Calculated properties

| compound | symmetry | system | theory | computed band gap [eV] |
|---|---|---|---|---|
| Na4SeSO8 | F222 | - | HSE06+D3(BJ) | 5.92 |
| AlNbO2Se2 | Cmmm | - | PW91 | 0.00 |
| Ga2CS | P3m1 | +2% biaxial strain in the (0001) plane | PBE+D3 | 0.89 |
| La3AlB | Pm-3m | on the lattice of La3AlC | SCAN | 0.00 |